Simulation summary

We ran PBEsol on the (0 1 0) surface plane of LaN2 (C2/c, monoclinic) (8.2 Å film) and found that its DOS within ~0.2 eV of E_F is 0.586 states/eV per atom.
We ran PBEsol on a neutral fluorine vacancy defect in Cl2Cs2F4Hf (C2/m, monoclinic) (36-atom cell) (remark: doubtful: differences from other cells or methods may come from unequal k-meshes, smearings or other settings) and found that its largest atomic spin magnetic moment is 0.188 Bohr magnetons.